Computed values

1. perovskite (BaTiO3)_8 cell with Bi occupying 1 and Li occupying 1 of the Ba positions, most stable configuration found, fully relaxed, P4mm symmetry, pseudocubic a ≤ b ≤ c: PBEsol (remark: not checked against measurements) a 3.924 Å, b 3.924 Å, unit-cell edge length c 4.108 Å, V/Z 63.26 Å3, mean metal–anion–metal bridging angle between octahedra 170.4 degrees
2. extra carbon atom in an interstitial position near the SiO2/SiC(11-20) boundary (4H polytype), 6.3 Å into 4H-SiC from interface 2, configuration with 1 C + 2 Si neighbours in the +2 state and 1 C + 3 Si in the -2 state: r2SCAN (remark: one site in one model; the same calculation in HSE06 missed its lab check) (+2/+1) charge transition level above the VBM of 4H-SiC 0.58 eV, (+1/0) charge transition level above the VBM of 4H-SiC 1.19 eV, (0/-1) charge transition level above the VBM of 4H-SiC 2.04 eV, (-1/-2) charge transition level above the VBM of 4H-SiC 2.38 eV
3. non-crystalline Hf2Si2O5N2, one N2 molecule, at one cell's bottleneck, in a ring of 2 Hf, 4 Si, 2 N and 4 O atoms, centred 1.79 Å from the nearest atom of the undisturbed glass, closest contact N to O 2.28 Å: r2SCAN+rVV10 (remark: not checked against measurements; a learned potential made the glass; for the intact gas, which may also react with the glass) energy barrier for permeation from the gas phase to the highest saddle point on the most favourable path through the glass 2.65 eV, migration energy E_m (deepest site to the peak of the lowest-barrier path across the glass) 2.64 eV, zero-point energy correction to the permeation barrier 0.07 eV
4. monoclinic hafnium oxide, defect pair of W at the Hf position and an O vacancy defect, S = 3/2 center of charge -1 and roughly C1 symmetry, on the O site coordinated by 3 Hf at 2.08 Å on average: DD-PBE0 on HSE06 geometries summed spin population Σρ(Hf) 0.23 electrons, summed spin population Σρ(O) 0.60 electrons, summed spin population Σρ(W) 2.17 electrons
5. non-crystalline Na2Si2O5, reaction Si-O + HF → Si-F + H-O of one molecule with one Si-O bond, at one 1.57 Å bond picked for a low transition state, with the attacked Si bonded to 4 O, and the leaving O to 1 Si and 3 Na at angles of 99°, 101° and 116° to the bond, before the molecule comes: r2SCAN+rVV10 (remark: a learned potential made the glass) partial charge of the attacked silicon from Bader analysis 3.24 e, net Bader charge on the departing O -1.61 e
6. third transition state in the aqueous cleavage of the Ge-H bond of GeH3-H by OH⁻ with N(CH3)4⁺, 3 further explicit waters, etchant at 1 mol/L, its parts already together, associative path; at this point: H transfer: ωB97M-V/SMD//B3LYP-D4 (remark: a structure keeps a stray imaginary mode) IAO charge on the central Ge atom 0.78 e, leaving-hydrogen IAO charge -0.46 e
7. baddeleyite (zirconia), native O interstitial, spin magnetic moments of 1 and 0 μB in charge states +1 and 0, respectively: HISS (remark: one charge is never the lowest (negative U); such values missed their lab check) relaxation energy in charge state +1, from the equilibrium geometry of charge state 0 1.60 eV, relaxation energy in charge state 0, from the equilibrium geometry of charge state +1 1.90 eV
8. InGaZnO4 (IGZO) in No. 10, defect pair of W at the In position and a Ga vacancy defect, with an ordered cation distribution, In sublattice site surrounded by 6 O at 2.19 Å on average, net spin moment 0 μB when the charge is 0 and 1 μB when it is -1, in a metastable geometry when it is 0: HSE06 (remark: the same atoms are lower as another defect) (-/0) defect level above the top of the valence band 2.86 eV, (-/0) defect level below the bottom of the conduction band 0.16 eV
9. monoclinic gallium oxide, defect pair of N at the O position and a Ga vacancy defect, CN(Ga site) = 4 O at 1.84 Å on average, CN(O site) = 3 Ga at 1.91 Å on average, total moment 1 μ_B in the +3 charge state and 0 μ_B in the +2 charge state, using the metastable structure of the +2 charge state: HISS + one-dimensional multiphonon theory with HSE06 coupling (remark: one charge is never the lowest (negative U); the same atoms are lower as another defect; it has rearranged away from the named sites; near or past the s-wave limit, so it only shows fast capture; such values missed their lab check badly, and real capture can be far faster) electron capture cross-section σ_n at 300 K via direct multiphonon emission, defect charge q = +3 before capture 4e-13 cm²
10. TaN (tantalum nitride) in No. 189, Bi at the N position: r2SCAN net Bader charge of bismuth -0.74 e, local magnetic moment on Bi 0 μ_B, V_rel 24.7 Å3, minimum Bi-Ta distance 2.46 Å, minimum Bi-N distance 2.84 Å
11. Cu (copper) in No. 225, interstitial O paired with Mn substituting for Cu, 108-site cell, d_pair = 4.07 Å, 1 host neighbor in common, CN(O–Cu) = 6: r2SCAN V_rel(pair) − ΣV_rel(isolated defects) -0.2 Å3, largest shift in position of any host atom 0.20 Å, net Bader charge of manganese 0.72 e, minimum Mn-Cu distance 2.48 Å, off-centre shift of manganese relative to its lattice site 0.04 Å, net Bader charge of oxygen -1.14 e
12. gaseous InEt2Cl, name: chlorodiethylindium: binary-encounter-Bethe (BEB) theory on Hartree-Fock orbitals with an ωB97M-V threshold (remark: this method missed its lab check) maximum of the total ionization cross section σ_ion(E) for electron collisions 18.4 Å²
13. sinoite (disilicon dinitride oxide), defect pair of Al at the Si position and N on the O site, charge 0, spin 1, about C1 symmetry, nucleus: N with 3 Si at 1.70 to 1.74 Å, 2.73 Å from the atom with the most spin: HSE06 PAW-sphere p spin population of the atom 0.047 electrons
14. non-crystalline TiSi2O6, one triplet O2 molecule, at one cell's bottleneck, in a ring of 1 Ti, 7 Si and 8 O atoms, centred 1.69 Å from the nearest atom of the undisturbed glass, closest contact O to O 2.51 Å: PBE0-D3(BJ) on r2SCAN+rVV10 geometries (remark: not checked against measurements; a learned potential made the glass; the search can miss sites where the gas takes an electron or reacts) energy barrier for permeation from the gas phase to the highest saddle point on the most favourable path through the glass 0.83 eV, migration energy E_m (deepest site to the peak of the lowest-barrier path across the glass) 0.96 eV
15. Ni(tmeda)Cl2 adsorbed on Ni/Si-terminated NiSi(111) precovered with 5.2 CH3 per nm², 1.54 nm² cell, tmeda: tetramethylethylenediamine: r2SCAN+rVV10//rev-vdW-DF2 (remark: the same calculation in rev-vdW-DF2 missed its lab check on clean surfaces; may be bound too weakly, as this method favours another spin) E_ad (negative = bound) -0.09 eV
16. aqueous conversion of [Ce(C2O4)2(H2O)5] (capped square antiprismatic, singlet, ligand bound by 4 carboxyl O) to [Ce(C2O4)2(H2O)4] (square antiprismatic, singlet, ligand bound by 4 carboxyl O), balanced by liquid water; ligand, in any protonation state: oxalate: ωB97M-V/SMD//B3LYP-D4 with 12 explicit outer waters and a learned potential's vibrations (remark: not checked against measurements; unsure by about 10 kJ/mol) change in standard Gibbs free energy at 25 °C 8.0 kJ mol⁻¹
17. loss of one H atom from adsorbed WO(C2H5)Cl3 to the W(110) surface, leaving WO(C2H4)Cl3* and H*: optB88-vdW//rev-vdW-DF2 (remark: this method puts whole depositions too far uphill) ΔE_rxn (species adsorbed separately) -0.71 eV
18. amorphous indium gallium zinc oxide with an atomic ratio of In:Ga:Zn = 2:1:2, O atom (bonded to 1 Ga and 3 Zn; 3.07 Å from the defect) at an O vacancy (charge +2; the missing O was bonded to 1 In and 3 Zn; nearest metals Zn at 1.9 Å, Zn at 2.4 Å, Zn at 2.4 Å, In at 2.6 Å and Zn at 3.1 Å): r2SCAN (remark: not checked against measurements; a learned potential made the glass; without the cell's charged background, about 0.2 eV higher per unit of positive charge; with the core hole its sign may differ) initial-state ΔBE(O 1s) vs. the O mean in the defect-free film -0.52 eV, ΔE_B(O 1s, initial state) with respect to the same site in the defect-free cell -0.17 eV
19. clean InP(110) slab, band of the symmetric C-H stretch of CH3 bonded to Si (3 modes per cell) at the reacting site after the step SiMe3(NMe2) → SiMe3* + NMe2*, 1.5 nm² per periodic cell: r2SCAN+rVV10 (remark: not checked against measurements; the product may have lower forms) IR band intensity per simulation cell (electric field along the surface normal) 2.8 km/mol
20. amorphous indium gallium zinc oxide with an atomic ratio of In:Ga:Zn = 3:2:1, H atom (neighbours Ga at 1.57 Å (which has 3 O), Zn at 1.88 Å (4 O); nearest O at 2.42 and 2.62 Å) at an O vacancy with one H 3.5 Å away (charge -1; as H on metal; the missing O was bonded to 1 Ga and 3 Zn; the metals nearest to the vacant site are Zn at 1.5 Å, Ga at 1.7 Å, Zn at 2.0 Å, In at 3.3 Å and Ga at 3.5 Å): HSE06 on r2SCAN geometries (remark: such values missed their lab check, which had only other elements; a learned potential made the glass; metals trap two of the electrons, and in HSE06 such forms are almost never as stable as charge +1) ²H quadrupolar coupling constant (C_Q) 0.087 MHz, asymmetry parameter η of the electric field gradient tensor 0.15
21. anatase titanium dioxide in No. 141, Mg at the Ti position, spin magnetic moments of 2 and 1 μB in charge states +2 and +1, respectively: HISS (remark: the same atoms are lower as another defect; the host also self-traps holes; such values missed their lab check) vertical photoionization energy for hole emission from charge state +2 2.78 eV
22. gas-phase dissociation ScCp2(SiH3) → ScCp2 + SiH3: PBE0-D3(BJ)//ωB97X-D3(BJ) (remark: not checked against measurements) bond dissociation energy D_0 2.42 eV
23. non-crystalline MgSiO3, one N2 molecule, most favorable site in one cell, center to nearest glass atom 2.5 Å before insertion, shortest contact after insertion 2.44 Å for N–Mg: rev-vdW-DF2 on r2SCAN+rVV10 geometries (remark: not checked against measurements; a learned potential made the glass; bonds of the glass change) solution energy E_sol (gas-phase reference, negative = bound) 0.15 eV
24. Ir(CH2CHCH2)3 adsorbed on Ir(211) precovered with 7.7 O per nm², 1.82 nm² cell: r2SCAN+rVV10//rev-vdW-DF2 (remark: the same calculation in rev-vdW-DF2 missed its lab check on clean surfaces; it binds differently on the clean surface) adsorption energy penalty vs. the clean surface (positive = weaker binding) 3.68 eV